Computed values

Crystal, Case, Theory, Remark, "Dopant or impurity segregation energy, bulk Al substitutional site as zero (negative if trapped) [eV]"
Cu solute at the Σ5(210)[001] STGB in fcc Al, "substitutional at an Al site 2.0 Å from the GB plane, one solute per 0.89 nm²", r2SCAN, this method missed its lab check, -0.03